{"formula": "InAl6P5As2", "sg": "Imm2, #44", "case": "neutral phosphorus antisite on the arsenic site (next to 2 Al and 2 In), 28 atoms per supercell", "xc": "DFT-PBEsol", "mean outward shift of the defect site's first shell of neighbours [Å]": -0.060, "largest shift of a host atom [Å]": 0.064}
{"formula": "ZrO2", "case": "slab cut parallel to the (001) plane, ~8 Å thick, outermost Zr replaced by Hf", "xc": "DFT (r2SCAN)", "ionization potential [eV]": 5.6}